Computed values

We ran DFT-PBEsol on epsilon-triiron carbide and found that its average transport spin polarization P (phonon scattering only) is 59 %, its highest spin polarisation of the phonon-limited conductivity along any direction is 63 %, its unsigned mean current spin polarisation with phonon scattering alone is 59 % and its phonon-limited resistivity along the most conductive direction at 300 K is 17.06 μΩ cm.

We ran DFT-PBEsol on D019 Fe₃Ge in P6₃/mmc, hexagonal and found that its average transport spin polarization P (phonon scattering only) is 55 %, its highest spin polarisation of the phonon-limited conductivity along any direction is 65 %, its unsigned mean current spin polarisation with phonon scattering alone is 55 % and its phonon-limited resistivity along the most conductive direction at 300 K is 10.98 μΩ cm.

When Cu2MnAl Heusler alloy in Fm-3m is calculated with DFT-PBEsol, the average transport spin polarization P (phonon scattering only) is 58 %, the highest spin polarisation of the phonon-limited conductivity along any direction is 58 %, the unsigned mean current spin polarisation with phonon scattering alone is 58 % and the phonon-limited resistivity along the most conductive direction at 300 K is 6.43 μΩ cm.

When Be₂MnRh in Fm3̄m, cubic is calculated with DFT-PBEsol, the average transport spin polarization P (phonon scattering only) is 43 %, the highest spin polarisation of the phonon-limited conductivity along any direction is 43 %, the unsigned mean current spin polarisation with phonon scattering alone is 43 % and the phonon-limited resistivity along the most conductive direction at 300 K is 5.90 μΩ cm.